First-principles data

We ran GGA-PBEsol on HgCdMg₂Te₄ (P3m1) ((0001) biaxial strain, ε = +2%) and found that its volume is 34.7 Å³/atom.